Q: What does r2SCAN give for VGeSi (P3212)?
A: The E_form is -0.26 eV atom⁻¹.